| compound | system | theory | remark | result |
|---|---|---|---|---|
| gaseous ZrBr | name: zirconium monobromide | binary-encounter-Bethe (BEB) theory on G0W0 levels//ωB97X-D3(BJ) | not checked against measurements; a ground state's spin is unsure | electron-impact TICS at 8 eV 0.588 Å²; electron-impact TICS at 10 eV 1.67 Å²; electron-impact TICS at 12 eV 3.20 Å²; electron-impact TICS at 15 eV 5.50 Å²; electron-impact TICS at 20 eV 8.09 Å²; electron-impact TICS at 30 eV 10.6 Å² |
| atomic oxygen adsorbed on molybdenum (321) with chlorine preadsorbed at 7.2 atoms/nm² | cell cross-section 1.11 nm^2 | rev-vdW-DF2 | this method missed its lab check on clean surfaces | E_form using H₂O gas and H₂ gas as references -1.33 eV; weakening of adsorption relative to the clean surface (positive if weaker) 0.49 eV |
| the reaction SiHBr* → SiH* + Br* on Si-terminated Mo5Si3(110) | - | rev-vdW-DF2 | - | Si–Br distance in the transition state, breaking bond 2.69 Å; TS imaginary mode frequency with a frozen slab (absolute value) 89 cm-1; net Bader charge of the adsorbate at the transition state -0.37 e; change in forward activation energy on including zero-point energy -0.02 eV |
| an extra B atom in amorphous TaN | in one cell, at the most stable site, with nearby atoms Ta 2.18, Ta 2.21, Ta 2.21, Ta 2.25, Ta 2.30, Ta 2.37 Å away, without zero-point energy | DFT (r2SCAN) | not checked against measurements; a most stable site has a host atom moved to another place, and a lower one may have been missed; a learned potential made the glass | solution energy at the most stable site per atom, relative to α-rhombohedral B -0.72 eV |